According to r2SCAN meta-GGA, Co2AuAl4 in Imm2 has a formation energy from the elements of -0.21 eV/atom.

According to HSE06 hybrid DFT, TaNb2WC4 in R3m has a formation energy from the elements of -0.47 eV/atom.

According to DFT (PBEsol), CaCu3Si2 in P63/mmc has a formation energy from the elements of -0.28 eV/atom.

As measured, UO2Cl2 (Pnma) has a formation enthalpy of -2.527 eV/atom (298 K). According to DFT-LDA, UO2Cl2 in R-3m has a formation energy from the elements of -2.49 eV/atom.

According to MS-B86bl, C23H12F3NO6Se4 in P-1 (remark: doubtful: it includes the strain energy of another functional's geometry) has a formation energy from the elements of -0.23 eV/atom.

According to PET-OMat-S (machine-learned potential), Hg2Ga2S3Te in Pm has a formation energy from the elements of -0.24 eV/atom.

At the MS-B86bl level, PdPtFeTe6 in P312 (remark: doubtful: it includes the strain energy of another functional's geometry) shows a formation energy from the elements of -0.32 eV/atom.

According to DFT-LDA, Ca2In3MnS8 in R-3m (remark: doubtful) has a formation energy from the elements of -1.01 eV/atom.

At the OFR2 level, KScIn2Br6 in R3 (remark: doubtful: it includes the strain energy of another functional's geometry) shows a formation energy from the elements of -1.51 eV/atom.

According to rVV10, TaVZr2Se8 in P-1 has a formation energy from the elements of -0.97 eV/atom.

According to PET-MAD-S 1.6 (machine-learned potential), SnIn2Se2Te2 in Imm2 has a formation energy from the elements of -0.38 eV/atom.

At the HSE06 hybrid DFT level, CdCu3S3Se in Pmm2 (remark: doubtful: it includes the strain energy of another functional's geometry) shows a formation energy from the elements of -0.20 eV/atom.

At the SG4 level, ZrIr8 in I4/mmm shows a formation energy from the elements of -0.22 eV/atom.

According to PET-OMat-S (machine-learned potential), IrCo4Ni2 in R3m has a formation energy from the elements of 0.06 eV/atom.

According to GAM, NbZr2C2 in Immm has a formation energy from the elements of -0.18 eV/atom.

At the DFT-LDA level, Ba3SrW2O6F8 in P1 (remark: doubtful: it includes the strain energy of another functional's geometry) shows a formation energy from the elements of -3.56 eV/atom.